Calculated properties

## InSb (space group Cmcm, No. 63), +2% biaxial strain in the (100) plane
r2SCAN results
maximum first-shell In–neighbour separation r_max: 4.071 Å
εzz (z normal to the (100) plane): -0.856 %

## HfWV2C4 (space group C2/m, No. 12)
LDA results
remark: doubtful: it includes the strain energy of another functional's geometry
E_f: -0.45 eV/atom